Calculated properties

1. TiOBr [Pmmn]: rev-vdW-DF2 E_f -2.25 eV per atom